| formula | space group | case | functional | calculated occupied-unoccupied gap [eV] | net magnetic moment of the simulation cell (spin only) [Bohr magnetons] | max. atomic spin moment ms [Bohr magnetons] |
|---|---|---|---|---|---|---|
| MgMnO2 | C2/m, No. 12 | neutral magnesium monovacancy (VMg), 32-atom supercell | DD-RSH-CAM | 3.640 | 2 | 4.505 |